Calculated properties

freestanding (101)-oriented HfO$_2$ thin film 8 cation layers thick, cut from the ferroelectric orthorhombic Pca2_1 phase, polar axis ∥ c, H$_2$O adsorbed on both sides (4 per side per 36 Å² cell), the positive side losing 1 H⁺ per cell to the negative side | r2SCAN+rVV10 (remark: not checked against measurements; some molecules are loosely bound and turn easily; sensitive to the arrangement of H) | vacuum level at the polarization's positive face minus that at its negative face 1.59 eV | change in ionisation energy from the bare film (from the bulk band edge, mean of both faces) -1.06 eV